First-principles data

PET-OMAD-S (machine-learned potential) predicts that Zr2Ta3Ge4 (zirconium tantalum germanide) (P21/c, monoclinic) has a K0 of 159 GPa. TM gives CaYAuGe (calcium yttrium gold germanide) (F-43m, cubic) an electronic DOS in a window of about ±0.4 eV centered on the Fermi energy of 0.361 states/eV per atom. r2SCAN meta-GGA gives neutral V_Y in a sheet of YHBrI (36-atom host supercell, chemical potentials taken from the elemental phases) a ΔEf of 9.9 eV. MACE-MPA-0 (machine-learned potential) gives Zr substituting for Ta (site 3 of 4) in TaW (P-1) (1 in 16) a substitutional energy of 0.8 eV. GGA-PBEsol predicts that the (010) face of HfNb2P (hafnium niobium phosphide) (Cmcm, orthorhombic) (4.9 Å thick film) (remark: doubtful) has an electronic DOS in a window of about ±0.2 eV centered on the Fermi energy of 1.060 states/eV per atom. r2SCAN meta-GGA gives the (100) surface of TaRhCoZn (I-4m2) (8.0 Å film) a surface energy γ of 2.6 J/m². DFT-LDA gives Hf2Zr3NbN6 (P4mm) an electronic DOS in a window of about ±0.4 eV centered on the Fermi energy of 0.345 states/eV per atom. r2SCAN meta-GGA gives the (001) face of YAgSe2 (yttrium silver selenide) (P-421m, tetragonal) (8.6 Å thick film) a surface energy γ of 0.5 J/m².